First-principles data

With DFT-HSE06, we obtain for the F_O defect in a-In-Ga-O (In/Ga = 1/1) (O site, original bond lengths 1.83 Å (Ga), 2.09 Å (In), 2.10 Å (In)) (remark: a learned potential made the glass; not checked against measurements; one site in one model; the ion has left its site, so it's more like an interstitial near a neutral vacancy) a (1+/1-) thermodynamic transition level below the conduction band edge of -0.64 eV.
Calculations on the reaction Hf(NMe2)4 → C8H23HfN4* + H* (by C-H scission; Hf(NMe2)4 = tetrakis(dimethylamido)hafnium) at a full inhibitor layer of 1,2,4-triazole (bound by triazole → C2H3N3*; 3.8 per nm²) on clean (0001) surface of ruthenium (10 Pa gas pressure, 1.57 nm² cell) with transition-state theory on rev-vdW-DF2//r2SCAN+rVV10 (remark: not checked against measurements; assumes that the H is carried off; with estimated vibrations) yield a log10 of the net rate per site in s⁻¹ at 150 °C, ignoring competing reactions of -3.7, a log10 of the net rate per site in s⁻¹ at 250 °C, ignoring competing reactions of -4.3 and a log10 of the net rate per site in s⁻¹ at 350 °C, ignoring competing reactions of -4.6.
Calculations on an isolated HfO₂(101) slab of 8 cation layers cleaved from the bulk polar orthorhombic Pmn21 phase (orientation given for a 3.4 × 5.1 × 3.8 Å bulk cell, uncapped, face labels follow the film's initial, as-cut polarization) with r2SCAN+rVV10 (remark: not checked against measurements; the film left that phase as it relaxed, and what it became depends on the search) yield a ⟨dM–O⟩ for μ_2-O at the negative polar surface of 2.03 Å, a ⟨q_Bader⟩ of O bound to 2 cations at the P− face of -1.27 e, a ⟨dM–O⟩ for μ_3-O at the negative polar surface of 2.05 Å, a ⟨q_Bader⟩ of O bound to 3 cations at the P− face of -1.31 e, a ⟨dM–O⟩ for μ_4-O at the negative polar surface of 2.19 Å and a ⟨q_Bader⟩ of O bound to 4 cations at the P− face of -1.34 e.
Calculations on a surface Si atom (bonded to 3 Si, and to I of the adsorbate; 0.3 Å below the adsorbate-free surface's top heavy atom) beside reacted HI (split into I (on Si) and H (on Si)) on unpassivated silicon (100) in the p(2×2) tilted-dimer structure (areal coverage of 0.85 per square nanometer) with PBEsol ΔSCF on r2SCAN+rVV10 geometries (remark: its lab check passed, but had no case like this; other products may be lower) yield a Si 2p3/2 core-level binding energy (CLBE, from the surface's pre-adsorption vacuum level, aligned to one measured peak) of 104.88 eV and a XPS chemical shift of Si 2p3/2 from the substrate component of 0.54 eV.